{"compound": "AlN", "system": "iridium-for-aluminum substitution (Ir_Al), charge -2, spin 1, about C3v symmetry, nucleus: Al with 4 N at 1.87 to 1.90 Å, 5.16 Å from the atom with the most spin, mean of 6 alike", "method": "r2SCAN on HSE06 geometries", "²⁷Al quadrupolar coupling constant [MHz]": 2.21, "atomic spin population (Voronoi partitioning) [electrons]": 0.002}
{"compound": "sapphire (Al₂O₃)", "system": "oxygen-hafnium pair (Oᵢ–Hf_Al), charge +2, spin 1/2, about C1 symmetry, nucleus: Al with 6 O at 1.75 to 1.93 Å, 1.78 Å from the atom with the most spin", "method": "DFT-HSE06", "²⁷Al quadrupolar coupling constant [MHz]": -10.6, "nuclear quadrupole coupling asymmetry η": 0.21, "atomic spin population (Voronoi partitioning) [electrons]": -0.008, "PAW-sphere s spin population of the atom [electrons]": -0.003, "spin-up minus spin-down p occupation in the atom's PAW sphere [electrons]": -0.005, "d-orbital spin population in the atom's PAW sphere [electrons]": -0.002}